First-principles data

When unstrained GaP (sphalerite, F-43m) is measured, the hole mass is 0.67 m_e. We ran DFT-PBEsol on GaP [R3̄m, rhombohedral] ((112̄0)-plane biaxial strain: +1%) and found that its hole mass (harmonic mean over directions) is 0.210 m_e, its energy relative to the unstrained cell is 2.260 meV/atom and its mean in-plane stress, positive in tension is 1.770 GPa.
We ran DFT (r2SCAN) on AlTaO₄ [C2/m, monoclinic] ([010] axis strained uniaxially by -0.75%) and found that its hole mass (harmonic mean over directions) is 2.640 m_e, its energy relative to the unstrained cell is 0.711 meV/atom and its uniaxial stress, positive in tension is -2.363 GPa.
When Mo2S2SeTe [P3m1] (-2.4% biaxial strain in the (0001) plane) is calculated with PBE+D3(BJ), the hole mass (harmonic mean over directions) is 0.741 m_e, the energy relative to the unstrained cell is 17.68 meV/atom and the mean in-plane stress, positive in tension is -6.180 GPa.
We ran DFT-PBE on an isolated sheet of Ga₂SeS and found that its hole mass (harmonic mean over directions) is 2.254 m_e.
We ran r2SCAN+D3(BJ) on ZrSeS [P3m1, trigonal] and found that its hole mass (harmonic mean over directions) is 0.345 m_e.
We ran DFT (LDA) on ilmenite NaSbO₃ [R3̄, rhombohedral] (under biaxial strain of +1% in the (0001) plane, other dimensions fixed) (remark: doubtful) and found that its hole mass (harmonic mean over directions) is 4.359 m_e.
We ran DFT-PBEsol on Ge₂N₂O [Cmc2₁, orthorhombic] ([001] axis strained uniaxially by -1%) and found that its hole mass (harmonic mean over directions) is 1.666 m_e, its energy relative to the unstrained cell is 1.114 meV/atom and its uniaxial stress, positive in tension is -2.159 GPa.
We ran GLLB-SC on ScGaO₃ [R3c, rhombohedral] ([0001] axis strained uniaxially by -1%) (remark: doubtful) and found that its hole mass (harmonic mean over directions) is 1.021 m_e.
When Zr3HfO8 [P4/mmm] is calculated with DFT (LDA), the hole mass (harmonic mean over directions) is 0.745 m_e.
We ran DFT-PBEsol on Sn₃Ge₃N₈ [R3̄m, rhombohedral] ((0001)-plane biaxial strain: +0.75%) (remark: doubtful) and found that its hole mass (harmonic mean over directions) is 1.123 m_e.
We ran revPBE+D3(BJ) on GeSi₃O₈ [C2/m, monoclinic] ((100)-plane biaxial strain: +0.5%) and found that its hole mass (harmonic mean over directions) is 1.253 m_e.
When rock-salt AgCl [Fm-3m] (+2.4% biaxial strain in the (111) plane, other dimensions held) is calculated with GFN1-xTB (tight binding) (remark: doubtful), the hole mass (harmonic mean over directions) is 0.992 m_e.
When GeSi₇ [R3m, rhombohedral] (under biaxial strain of +2% in the (0001) plane, other dimensions fixed) is calculated with DFT (LDA), the hole mass (harmonic mean over directions) is 0.205 m_e, the energy relative to the unstrained cell is 11.70 meV/atom and the mean in-plane stress, positive in tension is 4.409 GPa.
When Li5TaO5 [C2/m] is calculated with DFT (r2SCAN) (remark: doubtful), the hole mass (harmonic mean over directions) is 1.843 m_e.
We ran DFT-PBE on In₃Al₂P₅ [R3m, rhombohedral] ((0001)-plane biaxial strain: +1.2%) and found that its hole mass (harmonic mean over directions) is 0.214 m_e, its energy relative to the unstrained cell is 3.065 meV/atom and its mean in-plane stress, positive in tension is 1.688 GPa.
We ran DFT-PBEsol on a sheet of Mo2S3Te (+3% biaxial strain in its plane) and found that its hole mass (harmonic mean over directions) is 2.982 m_e, its energy relative to the unstrained cell is 23.31 meV/atom and its mean in-plane stress, positive in tension is 4.108 N/m.